| crystal | space group | functional | calculated VBM–CBM gap [eV] |
|---|---|---|---|
| CdHfO₃ (cadmium hafnium oxide) | Pnma | G0W0 with spin-orbit coupling | 4.3 |